First-principles data

Calculations on a Ga atom (bonded to 4 O; 2.98 Å from the defect) at interstitial H (charge +1; as a hydroxyl; nearest metals In at 2.5 Å, Zn at 2.5 Å, Zn at 2.7 Å, Zn at 2.7 Å and In at 2.7 Å) in amorphous InGaZnO4 (cooled at 270 K/ps) with HSE06 on r2SCAN geometries (remark: such values missed their lab check; a learned potential made the glass) yield a quadrupole coupling C_Q of ⁷¹Ga of 20.9 MHz.